Computed values

osmium disilicide [Cmce] by r2SCAN -> mean Bader atomic volume of osmium 20.2 Å^3, mean Bader atomic volume of silicon 11.1 Å^3
AsGaSSi [P3m1] by r2SCAN+rVV10 -> principal component of the electric field gradient at the arsenic site -9.20 ×10²¹ V/m², asymmetry parameter of the electric field gradient at As 0.00, As quadrupolar coupling constant C_Q (absolute value) 69.2 MHz, highest-frequency As NQR line 34.6 MHz, principal component of the electric field gradient at the sulfur site -7.27 ×10²¹ V/m², asymmetry parameter of the electric field gradient at S 0.00